DFT results

Within r²SCAN, Hf-doped InGaZnO4 (R3m, 11.1% of Zn sites substituted, 1.4×10²¹ cm⁻³) (crystal with Ga and Zn in separate layers, periodic array of neutral dopants, at the undoped r2SCAN lattice) (remark: not checked against measurements) is found to have a mean stress-free linear lattice strain of 0.683 %, a c-axis lattice strain upon cell relaxation of 0.990 %, a lattice strain perpendicular to the c axis upon cell relaxation of 0.530 %, a (Δa/a)/N_dopant of 5.01 Å³ and a calculated bandgap shift caused solely by the dopants' lattice strain of -0.087 eV.

Within ωB97M-V//ωB97X-D3(BJ), gaseous In(OiPr)3 (name: triisopropoxoindium) (remark: not checked against measurements) is found to have a vertical ionization energy of 9.43 eV, an ionization energy (adiabatic) of 8.54 eV, an EA_ad of 1.41 eV and a vertical electron detachment energy of the anion of 2.49 eV.

SiO2 [P3_121, no. 152] (α-quartz structure, in biaxial tension in (11-20), equal strains in the plane, free along its normal) was studied in r²SCAN, where its stored elastic energy when biaxially strained by 6.5% equals 37.8 meV/atom, its stored elastic energy when biaxially strained by 7% equals 45.2 meV/atom, its stored elastic energy when biaxially strained by 8% equals 62.6 meV/atom, its stored elastic energy when biaxially strained by 10% equals 108.1 meV/atom, its stored elastic energy when biaxially strained by 12% equals 167.1 meV/atom and its stored elastic energy when biaxially strained by 14% equals 239.5 meV/atom.

the gas-phase dissociation Rh(CO)(PF3)⁻ → Rh(CO)⁻ + PF3 was studied in ωB97M-V//ωB97X-D3(BJ) (remark: not checked against measurements; unsure, as CCSD(T) disagrees), where its 0 K dissociation energy equals 2.59 eV.

the gas-phase dissociative ionization e⁻ + AlH2(OMe) → AlH2⁺ + OCH3 + 2 e⁻ was studied in B2GP-PLYP-D3(BJ)//ωB97X-D3(BJ) (remark: not checked against measurements), where its 0 K thermochemical threshold energy equals 12.02 eV.

AlN in the flat-layer P6_3/mmc-type hexagonal structure (planarity imposed), 8.33% of cation sites occupied by Sc (clamped to the wurtzite phase's (0001) plane at -1% biaxial strain, one quasi-random Al44Sc4N48 cell) was studied in r2SCAN+rVV10, where its average effective coordination number of Al equals 3.4, its average bond length l_av of Al equals 1.803 Å, its average effective coordination number of Sc equals 4.2, its average bond length l_av of Sc equals 1.997 Å, its average effective coordination number of N equals 3.3 and its average bond length l_av of N equals 1.812 Å.

Within HSE06-D3//r2SCAN+rVV10, clean p(2×2) Ge(100) with tilted (buckled) surface dimers and adsorbed NH2 (coverage 0.78 per nm², intact) (remark: the same calculation in r2SCAN+rVV10 missed its lab check) is found to have an energy of adsorption, negative when adsorption is favorable of -2.75 eV.

the reaction SiH3N(CH3)2* → SiH2N(CH3)2* + H* on Si-terminated tetragonal WSi2(112) was studied in harmonic transition-state theory on rev-vdW-DF2 (remark: this method missed its lab check on barriers; the saddle has no imaginary mode on a rigid slab), where its log10 of the forward rate coefficient in s⁻¹ at 200 °C equals 8.9, its log10 of the forward rate coefficient in s⁻¹ at 300 °C equals 9.4, its log10 of the forward rate coefficient in s⁻¹ at 400 °C equals 9.7, its log10 of the reverse rate coefficient in s⁻¹ per surface site at 300 °C, for unit coverages of the reacting species equals 0.2 and its log10 of the probability of reaction per surface impingement from the gas at 300 °C equals 0.0.

Within HSE06 on r2SCAN geometries, an O atom (bonded to 4 Zn; 3.04 Å from the defect) at interstitial H (charge +1; as a hydroxyl; nearest metals Zn at 2.5 Å, In at 2.5 Å, Zn at 2.8 Å, In at 2.8 Å and Zn at 2.8 Å) in amorphous indium gallium zinc oxide with an atomic ratio of In:Ga:Zn = 1:3:6 (remark: such values missed their lab check; a learned potential made the glass) is found to have a ¹⁷O quadrupolar coupling constant C_Q of 1.98 MHz.

Within PBEsol on rescaled r2SCAN geometries, a freestanding 1.12-nm-thick (110)-oriented thin film of Mo [Im-3m, no. 229] (5 atomic layers, with 7.1 F atoms/nm² adsorbed in an ordered layer on the top face) (remark: this method missed its lab check on elements' work functions) is found to have a mean work function φ (upper and lower surfaces) of 4.91 eV.

Within transition-state theory on r2SCAN+rVV10, tricarbonyl(trimethylenemethane)ruthenium adsorbed on a full inhibitor layer of aniline (bound by aniline → C6H6N* + ½ H2; 2.0 per nm²) on clean (0001) surface of cobalt (1.47 nm² cell, gas at 10 Pa) (remark: not checked against measurements; it binds more strongly between the inhibitors; rates may be too high at low temperature; the inhibitors move aside, over an unknown barrier; with estimated vibrations) is found to have a log10 of the equilibrium fractional coverage of the molecular (non-dissociated) precursor state at 250 °C, ignoring its reactions of -7.9.

the gas-phase dissociative electron attachment e⁻ + SnOCl → SnCl + O⁻ was studied in r2SCAN-D4//ωB97X-D3(BJ) (remark: not checked against measurements), where its 0 K thermochemical threshold energy equals 2.08 eV.

Within harmonic transition-state theory on rev-vdW-DF2, the surface reaction IrCl(CO)3(ads) + SiH3(ads) → Ir(CO)3(ads) + SiH3Cl(ads) on Si-terminated IrSi(011) (lattice parameters b < a < c) (remark: this method missed its lab check on barriers; only an estimate, as no saddle converged; further bonds break past the saddle) is found to have a log10 of the forward rate constant in s⁻¹ at 200 °C, per site at unit coverages of 2.4, a log10 of the forward rate constant in s⁻¹ at 300 °C, per site at unit coverages of 4.2, a log10 of the forward rate constant in s⁻¹ at 400 °C, per site at unit coverages of 5.4 and a log10 of the reverse rate coefficient in s⁻¹ per surface site at 300 °C, for unit coverages of the reacting species of 10.4.

Ag migration by the vacancy mechanism in ZrN [Fm-3m] (on N's site, paired with a vacancy of N) was studied in r²SCAN (remark: this method missed its lab check), where its diffusion activation energy at constant vacancy concentration equals 3.20 eV.

interstitial O in amorphous Ga-Zn oxide (Ga:Zn = 1:1) (at a site where it rests at charge 0 as a peroxide ion, with O bonded to Zn at 1.99 Å, Ga at 2.01 Å, and O bonded to Ga at 1.89 Å, Fermi level at the conduction band minimum, against ½O2) was studied in HISS (remark: a learned potential made the glass; not checked against measurements, and a related check on crystals missed; one site in one model), where its formation energy of the defect in the 0 charge state equals 0.98 eV.

the surface reaction RhCl3* + AlCl2* ⟶ AlCl3* + RhCl2* on the Al/Rh-terminated RhAl(110) slab was studied in optB88-vdW//rev-vdW-DF2 (remark: this method puts whole depositions too far uphill), where its reaction energy with each species adsorbed separately equals -0.80 eV.